DFT results

MN12-SX gives Rb$_5$KAsBi (space group P3m1) a theoretical E$_g$ of 0.19 eV. PBEsol predicts that CaScTiPt$_2$(100) (space group I$\bar{4}$m2) (6.6 Å film) has a theoretical E$_g$ of 0.00 eV. HISS gives a (10-10) film of BaCa3Pd (about 14 Å thick (on the ordered crystal's own axes), with La for the outermost Ba) a theoretical E$_g$ of 0.00 eV. HSE06 gives the (101) surface of CoGe2 (space group I4/mcm) (5.6 Å film) a theoretical E$_g$ of 0.00 eV. Experimentally, bulk CoGe2 (phase not stated) has a band gap of 0 eV (metallic, no gap). HSE12s predicts that Co8FeRu5Ni2 (space group I-42m) has a theoretical E$_g$ of 0.00 eV. HSE06 gives Ru$_2$CoAl$_2$(001) (space group I4/mmm) (7.0 Å film) a theoretical E$_g$ of 0.00 eV. HSE06 predicts that ordered Ba$_{0.5}$Sr$_{1.5}$HfSe$_4$ (space group Pm) has a theoretical E$_g$ of 2.97 eV. N12-SX gives the (001) surface of IrSbTe (space group P213) (12.8 Å film) a theoretical E$_g$ of 0.84 eV. HSE12s predicts that CrNbCN(11$\bar{2}$0) (space group R3m) (9.2 Å film) has a theoretical E$_g$ of 0.00 eV. HISS gives SrTeO$_4$(100) (space group Pbcn) (8.4 Å film) a theoretical E$_g$ of 4.05 eV. TPSS predicts that K$_2$PtI$_3$Br (space group Amm2) has a theoretical E$_g$ of 1.33 eV. HISS+SOC predicts that Ba$_2$HgO$_2$Br$_2$(010) (space group C2/m) (8.5 Å film) has a theoretical E$_g$ of 4.94 eV. PBEsol+D3(BJ) predicts that Cs$_2$K$_2$ZnBi$_2$ (space group R$\bar{3}$m) has a theoretical E$_g$ of 0.56 eV. HSE12 gives TaPt$_5$(010) (space group Cmmm) (11.8 Å film) a theoretical E$_g$ of 0.00 eV. HISS gives the (010) surface of Ca3YZr2N6 (space group C2/m) (5.0 Å film) a theoretical E$_g$ of 0.00 eV. HSEsol predicts that the (110) surface of V3AsN (space group Cmcm) (8.8 Å film) has a theoretical E$_g$ of 0.00 eV. Experiment gives bulk V3AsN (filled Re3B type, Cmcm) a band gap of 0 eV (a metal, no gap).